Calculated properties

Fe₆O₁₅Ti₄ (P1̄) | r²SCAN+U | rigidity modulus 71 GPa | Young's modulus (Y) 189 GPa
AlCuSSe (Pmm2) | r²SCAN+rVV10 | rigidity modulus 34 GPa | Young's modulus (Y) 89 GPa
Nb₂Pt₃Ru₃ (Pmmm) | r²SCAN | rigidity modulus 171 GPa | Young's modulus (Y) 429 GPa
As₂Ca₂OSr₂ (I4/mmm) | r²SCAN+rVV10 | rigidity modulus 44 GPa | Young's modulus (Y) 106 GPa